Computed values

Y3NiAl4 (Im-3m)
functional: DFT-PBEsol
incompressibility: 71 GPa

TiNbCo6 (P4/mmm)
functional: SevenNet-0 (machine-learned potential)
formation enthalpy: -0.23 eV/atom

KAsF6 (R-3)
functional: DFT-PBEsol
c33: 11.32 GPa
c44: 6.66 GPa
isotropic Poisson ratio (VRH): 0.148
polycrystalline longitudinal elastic wave velocity vl: 1.610 km s⁻¹
transverse sound velocity vt of the polycrystalline aggregate: 1.035 km s⁻¹
Debye temperature from elastic wave velocities: 131.3 K

Sr2InO3Cl (P4/nmm), lattice fixed to that of Ba2InO3Cl
functional: DFT-r2SCAN
remark: without LO-TO splitting
highest optical phonon frequency at Γ: 620 cm^-1

YRuGa5 (P4/mmm)
functional: DFT-r2SCAN
ρph(300 K) in the ab plane: 19.77 μΩ-cm
300 K lattice-scattering resistivity along c: 23.17 μΩ-cm
electron-phonon coupling constant λ: 0.432
electronic MFP λe (T = 300 K): 7.485 nm

NiZnSi (Imma), lattice fixed to that of NiZnGa
functional: DFT-r2SCAN
mean density of states in a window of roughly ±0.2 eV centred on EF: 0.520 states/eV per atom
maximum local spin moment: 0.000 μB

Ba2SrO3 (Cmcm), at a pressure of 6 GPa
functional: DFT-PBEsol
εs: 17.3

NaAgPtBr6 (P312)
functional: r2SCAN+rVV10
conduction-band effective mass: 1.39 m₀

Ba3BeN2O (P4/mmm)
functional: DFT-PBEsol
lowest optical phonon frequency at Γ (imaginary shown as negative): -43.27 cm^-1

AgAuTe2 (C2/m)
functional: vdW-DF3-opt1
formation enthalpy: -0.02 eV/atom

TiNbAlC (P-3m1)
functional: DFT-r2SCAN
intrinsic resistivity at 300 K: 20.2 μΩ-cm
observed: TiNbAlC (P63/mmc): resistivity 78 μΩ cm (300 K)

Ag3TaSSe3 (R3m), under biaxial strain of -2.25% in the (0001) plane, other dimensions fixed
functional: DFT-PBEsol
lowest optical phonon frequency at Γ (imaginary shown as negative): 39.32 cm^-1
ε∞ (isotropic average): 5.867
isotropically averaged refractive index n(λ → ∞): 2.422

InGaAl4P6 (P3m1), under biaxial strain of -2% in the (0001) plane
functional: DFT-r2SCAN
εs: 10.1

Pt5In (P-62m), under biaxial strain of -0.8% in the (0001) plane
functional: DFT-HSE06
remark: without LO-TO splitting
highest optical phonon frequency at Γ: 179 cm^-1

YZrPt (P4/nmm)
functional: PET-OMat-S (machine-learned potential)
lowest optical phonon frequency at Γ (imaginary shown as negative): 60.12 cm^-1

Ba3CuN2O (P4/mmm)
functional: DFT-PBEsol
volume: 20.6 Å³ per atom